Σ19(116) grain boundary in Cu, second form, with C in hole 3 and C for its roomy atom and its tight atom taken out by PET-MAD (a learned potential) => mean segregation energy ΔE_seg per point defect -1.09 eV, γGB -0.0227 J m⁻², GB expansion eGB 0.657 Å
Ru (10-13) GB + S interstitial (site #1) by PET-MAD (a learned potential) => mean segregation energy ΔE_seg per point defect -0.274 eV, GB expansion eGB 0.461 Å
Cu Σ17(530) GB with S substituted for Cu at the loose site by r2SCAN (on a learned potential's structure, coarse mesh) => mean segregation energy ΔE_seg per point defect -0.819 eV, γGB 0.586 J m⁻²
a Σ5(310) grain boundary in Mo with S in hole 3 by r2SCAN => mean segregation energy ΔE_seg per point defect -2.78 eV, γGB -0.996 J m⁻², GB expansion eGB 0.796 Å, RA 1.408 fΩ m²
a (11-22) grain boundary in Ru with O in hole 2 by PET-MAD (a learned potential) => mean segregation energy ΔE_seg per point defect -0.202 eV, γGB 0.399 J m⁻², GB expansion eGB 0.434 Å
Σ17(410) GB in Mo with B occupying interstitial position 1 by PET-MAD (a learned potential) => mean segregation energy ΔE_seg per point defect -3.33 eV, γGB 0.549 J m⁻², GB expansion eGB 0.275 Å
a Σ3(112) grain boundary in Ir with P for its tight atom by PET-MAD (a learned potential) => mean segregation energy ΔE_seg per point defect -0.342 eV, GB expansion eGB 1.00 Å
Σ17(410) grain boundary in Cu with C in hole 1 and O for its roomy atom and its tight atom taken out by PET-MAD (a learned potential) => mean segregation energy ΔE_seg per point defect -0.646 eV, GB expansion eGB 1.23 Å
Ir Σ5(310) GB with B and C interstitials at sites 1 and 2, respectively by r2SCAN (relaxing) => mean segregation energy ΔE_seg per point defect -1.57 eV, GB expansion eGB 0.698 Å, RA 0.8161 fΩ m²
Σ3(111) grain boundary in Co with a vacancy at the compressed site (6-fold supercell) by r2SCAN => mean segregation energy ΔE_seg per point defect 0.00719 eV, γGB 1.03 J m⁻², GB expansion eGB 0.271 Å, RA 0.3712 fΩ m²
Σ = 13 (510) boundary in molybdenum with an atom missing from the expanded site by PET-MAD (a learned potential) => mean segregation energy ΔE_seg per point defect 0.399 eV, γGB 3.60 J m⁻², GB expansion eGB 0.884 Å
Ir Σ3(111) GB with interstitial H (site 1) and substitutional C (small-volume site) by r2SCAN (relaxing) => mean segregation energy ΔE_seg per point defect -0.755 eV, γGB -3.58 J m⁻², GB expansion eGB 1.40 Å
Mo Σ5(310) GB with O and C interstitials at sites 1 and 3, respectively by PET-MAD (a learned potential) => mean segregation energy ΔE_seg per point defect -2.02 eV, GB expansion eGB 0.717 Å
a Σ13(320) grain boundary in W with B in hole 1 by r2SCAN => mean segregation energy ΔE_seg per point defect -4.02 eV, GB expansion eGB 0.369 Å, RA 1.205 fΩ m²
Rh Σ5(310) GB with F inserted into cavity 1 by PET-MAD (a learned potential) => mean segregation energy ΔE_seg per point defect -1.36 eV, GB expansion eGB 0.686 Å
Cu Σ3(112) grain boundary with a vacancy at the tight site by PET-MAD (a learned potential) => mean segregation energy ΔE_seg per point defect -1.18 eV, γGB 0.658 J m⁻², GB expansion eGB 0.106 Å